Computed values

* Br$_{5}$ClOsRb$_{2}$ in I4mm, tetragonal: r2SCAN+rVV10 V$_{zz}$(Os) 31.0 ×10²¹ V/m², η of the EFG at Os 0.00